DFT-r2SCAN run on orthorhombic strontium titanium oxide SrTiO₃ (Amm2) finished: ΔE relative to P4mm = 0.000 meV atom⁻¹